Calculations on tetragonal CaMgRb₂Sb₂ [P4̄m2, tetragonal] with vdW-DF3-opt2 yield an electron effective mass m* of 0.15 m_0.